Simulation summary

NbNi8 (I4/mmm) / r2SCAN / calculated band gap Eg 0.0 eV
VMoNbS6, neutral sulfur-site vacancy (v(S)) (next to 1 Mo and 2 Nb) in a sheet, 27 atoms/cell / LDA (remark: doubtful) / EA 6.1 eV
fcc Fe (Fm-3m), Pt substituting for Fe, 1 in 27 / LDA / electronic DOS in a window of about ±0.4 eV centered on the Fermi energy 1.728 states/eV per atom / spin polarisation in the vicinity of the Fermi level -17.72 % / total magnetic moment per cell 63.97 Bohr magnetons / highest spin magnetic moment among all atomic sites 2.492 Bohr magnetons
SrNiCuSi (R3m) / PBEsol / single-crystal elastic constant C13 26.68 GPa / single-crystal elastic constant C33 117.4 GPa / single-crystal elastic constant C44 16.46 GPa / Voigt-Reuss-Hill Poisson ratio ν_VRH 0.296 / longitudinal wave speed cL in a polycrystal 4.883 km/s / transverse elastic wave velocity in the polycrystal 2.630 km/s
Cs2Rb4Au6Sb3As (Pm) / AM05 (remark: doubtful) / me* 0.34 m₀
LaH2Cl (R-3m), free-standing 2D crystal, 3 layers thick / LDA / EA 4.2 eV
Sc8Ru2Al (Cm), zirconium dopant on a scandium site (ZrSc) (5-fold site), 1-in-24 replacement / PET-OMat-S (machine-learned potential) / ΔE_sub 0.4 eV
HfTi4C2N3 (R3m), phosphorus dopant on a carbon site (PC) (next to 6 Ti), 1-in-8 replacement / r2SCAN / cell parameter a 3.099 Å / lattice parameter c 37.74 Å / mean distance between the dopant and its 6 nearest neighbours 2.320 Å / change in cell volume per atom 2.545 %
ScHfPt6 (P4/mmm) / HSE06 / electronic DOS in a window of about ±0.4 eV centered on the Fermi energy 0.350 states/eV per atom
VGa2 (Fddd) / WC (remark: doubtful: it includes the strain energy of another functional's geometry) / formation energy from the elements -0.1 eV per atom
ordered Cd0.375Zn0.625O (P3m1), nickel dopant on a zinc site (NiZn) (site 5 of 5), 1-in-15 replacement / SOGGA (remark: doubtful: the moment doesn't fit the electron count, so bands are partly filled on this k-mesh) / total magnetic moment per cell 2.124 Bohr magnetons / highest spin magnetic moment among all atomic sites 1.604 Bohr magnetons
ScHf4Zn5 (P4/mmm), (110) surface, 6.9 Å film / HSE06 / calculated band gap Eg 0.0 eV
Cr5Ir (P4/mmm), gold dopant on an iridium site (AuIr), 1-in-4 replacement / r2SCAN (remark: doubtful) / electronic DOS in a window of about ±0.4 eV centered on the Fermi energy 0.562 states/eV per atom / spin polarisation in the vicinity of the Fermi level 65.10 % / total magnetic moment per cell 13.68 Bohr magnetons / highest spin magnetic moment among all atomic sites 2.840 Bohr magnetons
Ag2ZnCl4 (I-4), Se substituting for Cl, 12.5% Se / r2SCAN+D3(BJ) (remark: doubtful: the cells may differ in a second way, such as a distortion that only some of them made, so their differences needn't come from the stated change) / highest spin magnetic moment among all atomic sites 0.440 Bohr magnetons
Ag2CdSiTe4 (I-42m), (100) surface, 9.4 Å film / HSE06 / avg. NN distance rNN 2.594 Å / film thickness (nucleus to nucleus) 9.707 Å / shortest interatomic contact 2.466 Å
Ca5Ir3S6O6 (P-62m) / optB88-vdW (remark: doubtful: it includes the strain energy of another functional's geometry) / formation energy from the elements -1.5 eV per atom
ThTlTe2Br (P2_1/m), (100) surface, thickness t = 9.1 Å / r2SCAN+SOC / IP 6.0 eV
BeZnTe2, (010) film, about 8 Å thick ({11-20} on the underlying hexagonal axes), with Se for the outermost Te / rev-vdW-DF2 / EA 3.4 eV
Sr2CaMg3, slab model of the (110) surface, ≈9-Å-thick layer, indices in the ordered crystal's lattice basis / HSE06 / electronic DOS in a window of about ±0.2 eV centered on the Fermi energy 0.773 states/eV per atom
Zr2Fe3Ni (P6_3/mmc), neutral zirconium-site vacancy (VZr), 36 atoms/cell / PBEsol (remark: doubtful) / mean outward relaxation of the nearest neighbours around the defect -0.048 Å / maximum atomic displacement in the host lattice 0.439 Å
Sr2IrIn2 (C2/m) / MACE-MPA-0 (machine-learned potential) / formation energy from the elements -0.4 eV per atom
TaFeGe (P-62m), aluminum dopant on a germanium site (AlGe) (next to 6 Fe and 3 Ta), 16.7% Al-doped / r2SCAN (remark: doubtful: the cells may be in different spin or electronic states, so their differences needn't come from the stated change) / electronic DOS in a window of about ±0.4 eV centered on the Fermi energy 0.475 states/eV per atom / total magnetic moment per cell 9.485 Bohr magnetons
Ga6Al2P7Sb (P1) / BLYP / calculated widest gap in the density of states around EF 0.902 eV / calculated energy separation between the highest filled and lowest empty states 0.902 eV
NbPdSi (Pnma), (010) surface, thickness t = 5.6 Å / optB88-vdW / electronic DOS in a window of about ±0.2 eV centered on the Fermi energy 0.796 states/eV per atom